CH3COOH adsorbed on bare Ru(0001) (coverage 0.99 per nm², intact) was studied in r2SCAN+rVV10, where its net atoms-in-molecules (Bader) charge on the adsorbate equals -0.04 e and its adsorption-induced work function change equals -1.01 eV.
CF2/hydroxylated bixbyite Y2O3(111), bridging OH density 3.1 nm⁻² (coverage 0.52 per nm², intact) was studied in r2SCAN+rVV10 (remark: at best metastable, as a reacted form is lower in r2SCAN+rVV10), where its net atoms-in-molecules (Bader) charge on the adsorbate equals -0.25 e and its vacuum level shift upon adsorption equals 0.37 eV.
SiH2OCH(CH3)2 on Si-terminated C54-TiSi2(111) was studied in rev-vdW-DF2, where its net QTAIM charge on the adsorbate equals -0.52 e, its adsorbate-induced work function change, one adsorbate per 1.36 nm² equals -0.58 eV and its upper end of the adsorbate's harmonic vibrational spectrum equals 3024 cm⁻¹.
Within rev-vdW-DF2, CH3 on CH3-precovered Mo(110) (precoverage 7.1 nm⁻²) (1.12 nm² cell) is found to have a net QTAIM charge on the adsorbate of -0.49 e, a work function change upon adsorption, ΔΦ of 0.05 eV and an upper end of the adsorbate's harmonic vibrational spectrum of 2968 cm⁻¹.